First-principles data

Task: estimate the PBE result for cubic Os3Ti (space group Pm-3m).
Answer: bulk modulus 307 GPa

Q: What does PBE give for orthorhombic Co2Ga2ScZr (space group Pmn21)?
A: The bulk modulus is 130 GPa.

Q: What does PBE give for tetragonal Al6LaSc2 (space group I41/amd)?
A: The bulk modulus is 78 GPa.

Task: estimate the r2SCAN result for monoclinic FeHO4Si (space group Pm).
Answer: bulk modulus 200 GPa

Task: estimate the r2SCAN+rVV10 result for rhombohedral As2CaGa2 (space group R-3m).
Answer: bulk modulus 64 GPa

Task: estimate the r2SCAN result for hexagonal AlCuTm (space group P-62m).
Answer: bulk modulus 95 GPa

Q: What does PBE give for rhombohedral Co6W7 (space group R-3m)?
A: The bulk modulus is 297 GPa.

Q: What does PBE give for orthorhombic F3H2Na (space group Cmcm)?
A: The bulk modulus is 17 GPa.

Q: What does r2SCAN give for hexagonal B2Be2HfNb (space group P63/mmc)?
A: The bulk modulus is 210 GPa.

Q: What does r2SCAN give for KGdBe2Ge2 (space group P-3m1)?
A: The bulk modulus is 50 GPa.

Q: What does PBE give for tetragonal Ir3La2PtSi4 (space group P-4m2)?
A: The bulk modulus is 146 GPa.

Q: What does r2SCAN+rVV10 give for tetragonal CdTe4Tl2 (space group I-4)?
A: The bulk modulus is 27 GPa.